the gas-phase ion-pair formation e⁻ + GaCl3(PH3) → GaCl2(PH3)⁺ + Cl⁻ + e⁻ by r2SCAN-D4//ωB97X-D3(BJ) (remark: not checked against measurements) -> thermodynamic threshold (T = 0 K) 7.51 eV
reaction Ti(N(CH3)2)3(Cp)* → Ti(N(CH3)2)2(Cp)* + N(CH3)2* on Si-terminated C54-TiSi2(111) by RPBE//rev-vdW-DF2 -> transition-state energy relative to the gas-phase reactant 1.12 eV
ligand-exchange reaction [Cu(H2O)4]⁺ + NH3 → [Cu(NH3)(H2O)2]⁺ + 2 H2O in aqueous solution by r2SCAN-D4/SMD//B3LYP-D4 with 12 explicit outer waters (remark: the same calculation in ωB97M-V/SMD missed its lab check; the method's mean absolute error on like measurements is 1.9 log units) -> log stability constant (log₁₀ K) at 25 °C 6.9
α-NbPd3 by r2SCAN+SOC (remark: not checked against measurements) -> ballistic conductance per unit area across the (001) plane 0.451 ×10¹⁵ S/m², ballistic conductance per unit area across the (100) plane 0.586 ×10¹⁵ S/m², ballistic conductance per unit area across the (110) plane 0.628 ×10¹⁵ S/m², ballistic conductance per unit area across the (101) plane 0.559 ×10¹⁵ S/m², ballistic conductance per unit area across the (111) plane 0.609 ×10¹⁵ S/m², average Sharvin conductance per unit area over all plane orientations 0.556 ×10¹⁵ S/m²
polar o-HfO2 with 6.25% of the cations replaced by Al and 1.56% of the O sites left vacant as compensation, in-plane lattice fixed to the polar phase's (111) plane at 0% biaxial strain, most stable orientation of this phase, one Hf30Al2O63 special quasirandom structure by HSE06 on r2SCAN+rVV10 geometries (remark: not checked against measurements) -> computed band gap (counting any defect levels) 5.40 eV
bare Cu(111) versus methylated amorphous SiO2 (a model of SiOCH), with 2.8 Si-CH3 and 1.4 OH per nm², initial uptake of bis(ethylcyclopentadienyl)ruthenium after the inhibitor 1-hexyne (100 Pa; a layer with a one-molecule gap in each cell wherever it stays), P_prec = 10 Pa by transition-state theory on r2SCAN+rVV10 (no better than guessing on published processes) (remark: this method missed its lab check on sticking probabilities; first steps on ideal surfaces, not a film's selectivity; one patch of a glass that a learned potential made; the slab may have a lower form; this approach missed its lab check on selectivity; uptake on Cu(111) is rough; uptake on SiOCH may be too high) -> orders of magnitude by which uptake on Cu(111) is faster than on SiOCH at 250 °C -0.6, orders of magnitude by which uptake on Cu(111) is faster than on SiOCH at 350 °C -1.2
reactant complex of the gas-phase abstraction Cu(acac)2 + H → Cu(CH3C(O)CHC(CH2)O)(acac) + H2, triplet; acac: acetylacetonate by r2SCAN-D4//ωB97X-D3(BJ) (remark: not checked against measurements) -> enthalpy relative to the separated reactants at 298 K -1.9 kJ mol⁻¹
LaNi in Cmcm, cell edges ordered a < c < b by RPBE + Boltzmann transport with electron-phonon scattering (remark: the same calculation in r2SCAN missed its lab check) -> electron-phonon resistivity at 295 K along [100] 31.2 uOhm cm, electron-phonon resistivity at 295 K along [010] 61.6 uOhm cm, electron-phonon resistivity at 295 K along [001] 24.5 uOhm cm, 295 K lattice-scattering resistivity ρph (harmonic mean over the three principal axes) 33.7 uOhm cm, carrier mean free path of the electrons at 295 K, as the ρλ product over the electron-phonon resistivity 3.61 nm
the gas-phase protolysis AlCl3 + HI → AlCl2I + HCl by ωB97X-D3(BJ) -> length of the reacting Al–Cl bond in the first reactant 2.07 Å, Mayer bond order of the reacting Al-Cl bond in the first reactant 1.27, Hirshfeld atomic charge on aluminum in reactant 1 0.54 e, H–I bond length (reacting bond, second reactant) 1.61 Å, BO_Mayer(H–I) of the reacting bond in reactant 2 0.99
gaseous HfMe, name: methylhafnium by ωB97M-V//ωB97X-D3(BJ) (remark: not checked against measurements; more diffuse functions might bind the anion more; the ion is at best metastable) -> AEA -0.02 eV, vertical detachment energy of the anion 0.02 eV
the reaction Ru(tmm)(CO)* → Ru(CO)* + tmm* on Ru(10-11), tmm: trimethylenemethane by optB88-vdW//rev-vdW-DF2 (remark: this method puts whole depositions too far uphill) -> ΔE of reaction with adsorbates at infinite separation -0.08 eV
tetragonal (P42/nmc) ZrO2 with Mg on 3.12% of the cation sites and Nb on 6.25% of the cation sites, stress-free, one quasi-random Zr29Nb2MgO64 cell by HSE06 (remark: not checked against measurements) -> computed band gap (counting any defect levels) 5.09 eV
amorphous InGaZnO4 of low density (4.75 g/cm³), O atom (bonded to 2 Ga and 1 Zn; 2.74 Å from the defect) at an O vacancy (charge 0; the missing O was bonded to 1 In, 1 Ga and 1 Zn; nearest metals In at 1.5 Å, Zn at 1.7 Å, Ga at 2.7 Å, Zn at 2.9 Å and Zn at 3.5 Å) by LAK on r2SCAN geometries (remark: such values missed their lab check; a learned potential made the glass; includes a lasting rearrangement of the glass) -> ¹⁷O quadrupolar coupling constant C_Q 5.24 MHz
W(CO)6 adsorbed on bare Ge(100), with buckled dimers (p(2×2)), coverage 0.78 per nm², reacted: split into WC5O5 (on Ge) and CO (on Ge), 1 W-C bond opened by rev-vdW-DF2//r2SCAN+rVV10 (remark: the same calculation in r2SCAN+rVV10 missed its lab check; other products may be lower) -> energy of reactive adsorption from the gas phase, negative for exothermic adsorption -0.78 eV
CCH2CH2CCCHCHC(a) → CCH2CH2C(a) + CCHCHC(a) on the iridium (111) surface by r2SCAN+rVV10//rev-vdW-DF2 (remark: the same calculation in rev-vdW-DF2 missed its lab check) -> reaction barrier measured from the adsorbed reactant 1.61 eV
amorphous mixed oxide of indium, gallium and zinc in the atomic proportions 3:2:1, O atom (bonded to 3 In and 1 Ga; 3.33 Å from the defect) at an O vacancy holding one H (charge -1; as H on metal; the missing O was bonded to 2 In and 2 Ga; nearest metals In at 2.0 Å, In at 2.3 Å, Ga at 2.3 Å, Ga at 2.3 Å and In at 2.9 Å) by r2SCAN (remark: such values missed their lab check; a learned potential made the glass; it may ionize in a larger cell; metals trap two of the electrons, and in HSE06 such forms are almost never as stable as charge +1) -> ¹⁷O quadrupolar coupling constant C_Q 1.29 MHz, quadrupolar asymmetry parameter ηQ 0.64
amorphous HfO2 between TiN(001) electrodes with 5.2 more O per nm², model's 2 Hf atoms bonded to five O in the amorphous HfO2 in a stack by PBEsol on r2SCAN geometries (remark: atoms' shifts narrowly missed their lab check; one small model of the interface; the stack has a lower, rebuilt form; the shift's zero is unsure by a few tenths of an eV; the frozen core made Hf's shifts 21% too large in test molecules) -> average Hf 4f binding energy shift without final-state screening, with zero at the mean line in amorphous HfO2 at a distance of 3 to 5.5 Å from the metal -0.02 eV, minimum initial-state Hf 4f binding energy minus the mean value in the amorphous HfO2 layer 3–5.5 Å from the metal -0.08 eV, maximum initial-state ΔEB(Hf 4f) relative to the mean EB at 3–5.5 Å from the metal in amorphous HfO2 0.04 eV
amorphous mixed oxide of indium, gallium and zinc in the atomic proportions 1:1:2, O atom (bonded to 1 In and 3 Zn; to 1 In, 1 Ga and 2 Zn without the defect; 2.35 Å from the defect) at an O vacancy (charge +2; the missing O was bonded to 1 In, 1 Ga and 2 Zn; nearest metals Zn at 1.8 Å, In at 2.3 Å, Zn at 2.5 Å, Zn at 3.0 Å and Ga at 3.1 Å) by r2SCAN (remark: not checked against measurements; a learned potential made the glass; includes a lasting rearrangement of the glass; without the cell's charged background, about 0.2 eV higher per unit of positive charge; with the core hole its sign may differ) -> ΔEB(O 1s, initial state) with respect to the pristine-film O average 0.12 eV, initial-state O 1s core-level binding energy shift relative to the same atom in the defect-free structure 0.30 eV
clean TiN(100) surface, 2,2,6,6-tetramethyl-3,5-heptanedione (enol) adsorbed, supercell area of 1.78 nm² by transition-state theory on rev-vdW-DF2//r2SCAN+rVV10 (remark: not checked against measurements) -> Arrhenius desorption activation energy of the intact molecule at 250 °C 1.78 eV, lg(k_des/s⁻¹), molecular desorption, T = 150 °C -1.5, lg(k_des/s⁻¹), molecular desorption, T = 250 °C 2.6, lg(k_des/s⁻¹), molecular desorption, T = 350 °C 5.3, lg(k_des/s⁻¹), molecular desorption, T = 450 °C 7.2
gaseous SiF3(OiPr)⁺, doublet, cation of: trifluoro(isopropoxy)silane by ωB97X-D3(BJ) -> Hirshfeld charge on Si 0.73 e, lowest Hirshfeld partial charge on any F atom -0.15 e, maximum Hirshfeld atomic charge q_max(F) -0.13 e, net Hirshfeld charge on the OiPr ligand 0.69 e, Hirshfeld spin population on the Si atom 0.02, lowest integrated spin density on a single F atom (Hirshfeld partitioning) 0.00
otherwise H-terminated Si(001)-(2×1), reaction GeH4(g) → GeH3* + H* (dissociative adsorption) at the two atoms of one dimer (bare Ge and bare Ge), surface supercell of 2.36 nm² by r2SCAN+rVV10 -> d(Ge–Ge) at the TS (bond formed) 2.97 Å, d(H–Ge) at the TS (bond formed) 1.67 Å, R(Ge-H) in the transition-state geometry, bond broken 1.82 Å, lower bound on the imaginary frequency of the transition state 287 cm-1
dried a-SiO2 with strained, exposed Si sites and 1.4 free OH/nm², reaction GeH4 → GeH3* + H* (with the H going to the surface's O, opening one of the surface's Si-O bonds), 1.45 nm² slab cell, gas phase at 10 Pa by transition-state theory on HSE06-D3(BJ)//r2SCAN+rVV10 (remark: r2SCAN+rVV10 missed its lab check on sticking probabilities; one patch of a glass that a learned potential made; the slab has a lower form) -> Arrhenius activation energy referenced to the adsorbed state at 250 °C 1.27 eV, base-10 logarithm of the unimolecular rate constant from the adsorbed state in s⁻¹ at 250 °C -0.2, lg(k_rev/s⁻¹), T = 250 °C -6.7, log10 of the reaction probability per impingement at T = 250 °C -11.4
the gas-phase reaction MoO2Cl2(NH2Me) → MoO2Cl2 + MeNH2 by PBE0-D3(BJ) (remark: this method missed its lab check) -> ΔH_diss(298 K) of the bond 85.0 kJ mol⁻¹, reaction entropy change at 298 K, 1 bar 167 J/(mol K)
bare (110) face of tungsten, reaction [C5H4N]* + Mo(CO)6 → [C5H4N]Mo(CO)5* + CO at a full inhibitor layer of pyridine (bound by pyridine → C5H4N* + ½ H2; 4.7 per nm²), less one molecule per cell,, 1.48 nm² slab cell, gas phase at 10 Pa by transition-state theory on rev-vdW-DF2//r2SCAN+rVV10 (remark: not checked against measurements; from a constrained structure, not a true saddle; other bonds change too; the top may be a constrained point on the way into the layer; with estimated vibrations) -> base-10 logarithm of the unimolecular rate constant from the adsorbed state in s⁻¹ at 250 °C -4.8
diamond cubic Si in Fd-3m, interstitial As, in its lowest form at each charge by DD-r2SCAN -> relaxation volume for q = +1, EF at the VBM 23.4 Å3, Ω_rel for q = +1 with EF at the conduction-band minimum 20.6 Å3, minimum dE_f/dε over defect orientations for biaxial tensile strain in the (001) plane, q = +1, EF at the VBM -244 meV/%, upper bound over defect orientations of the formation energy change per unit tensile biaxial strain in the (001) plane, charge +1, Fermi level at VBM -59 meV/%, minimum ∂E_form/∂ε over orientations, uniaxial tension along [110] with lateral relaxation, charge state +1, Fermi level at Ev -124 meV/%, maximum strain derivative of the defect formation energy over orientations, uniaxial tension along [110], charge state +1, Fermi level at the VBM -24 meV/%
1T-SnS2-monolayer-supported Ru4 cluster, lowest-energy flat-lying configuration by r2SCAN+rVV10 (remark: the flat form isn't level) -> shortest Ru-Ru distance in the cluster 2.37 Å, shortest adsorbate–S(surface) distance 2.28 Å, Q_Bader of the cluster 1.12 e, net spin magnetisation of the cluster by Hirshfeld partitioning 3.6 μ_B, adhesion energy relative to the free cluster frozen in its supported geometry (positive = bound) 12.64 eV
isolated system of one neutral sodium atom and one neutral silicon atom, lowest-energy electronic solution found, vs. two non-interacting atoms by scalar-relativistic MP2 (remark: not checked against measurements) -> energy relative to the separated atoms at R = 0.8 Å 94.60 eV, energy relative to the separated atoms at R = 0.9 Å 58.66 eV, energy relative to the separated atoms at R = 1 Å 38.11 eV, energy relative to the separated atoms at R = 1.1 Å 25.91 eV, energy relative to the separated atoms at R = 1.2 Å 18.30 eV, energy relative to the separated atoms at R = 1.3 Å 13.29 eV
ion-pair production in the gas phase (e + Ga(OH)3 → Ga(OH)2⁺ + OH⁻ + e) by CCSD(T)//ωB97X-D3(BJ) (remark: not checked against measurements) -> thermodynamic threshold (T = 0 K) 10.44 eV
H elimination from adsorbed cyclo[C(CHCH2)CCCHCH] to adsorbed cyclo[C(CHCH)CCCHCH] plus adsorbed H on the Si-terminated NiSi2(111) surface by r2SCAN+rVV10//rev-vdW-DF2 (remark: the same calculation in rev-vdW-DF2 missed its lab check) -> reaction barrier measured from the adsorbed reactant 1.34 eV
hydrogenated amorphous silicon carbonitride (SiCN:H) with 39% H (modelled as Si36N22C28H54), reaction Si-N + HF → Si-F + H-N of one molecule with one Si-N bond, at one 1.76 Å bond picked for a low transition state, with the attacked Si bonded to 1 H, 1 N and 2 C, and the leaving N to 3 Si at angles of 106° and 117° to the bond by PBE0-D3(BJ) on r2SCAN+rVV10 geometries (remark: barely checked against measurements; the glass is a bond-switching model; probably about 0.2 eV too low, to judge by coupled cluster on molecules; the highest of 2 saddles) -> ΔE‡ (relative to the separated gas molecule and glass) -0.04 eV, E_act with respect to the molecule's most favorable state next to the bond 0.34 eV
clean NiAl(110) surface, Ga atom (in Cl2Ga; bonded to 2 Cl, and to 2 Ni of the surface) of reacted GaCl3 (split into Cl2Ga (on Al and Ni) and Cl (on Al and Ni)), adsorbed at a surface density of 1.08 × 10¹⁴ per cm² by r2SCAN on r2SCAN+rVV10 geometries (remark: other products may be lower) -> initial-state Bader charge of Ga (no core hole) 0.85 e, Ga Bader charge (core-hole state, incl. hole charge) 0.79 e, adsorbate Bader electron gain in the core-hole state (overstates charge transfer) 0.99
isolated system of one neutral lithium atom and one neutral tellurium atom, lowest-energy electronic solution found, head-on encounter, energy as ECM by scalar-relativistic MP2 (remark: not checked against measurements) -> apsis of the collision at 1000 eV 0.337 Å, apsis of the collision at 3000 eV 0.2042 Å